{"formula": "bixbyite In2O3", "sg": "Ia-3, no. 206", "case": "indium-site chromium (Cr(In)), charge +2, spin 1/2, on the In site with 6 O at a mean 2.19 Å, about C2 symmetry, nucleus: In with 6 O at 2.12 to 2.32 Å, 3.35 Å from the atom with the most spin, mean of 2 alike", "xc": "PBEsol on HSE06 geometries", "quadrupole coupling eQVzz/h of ¹¹⁵In [MHz]": -92.1, "net spin on the atom (in its Voronoi cell) [electrons]": 0.007}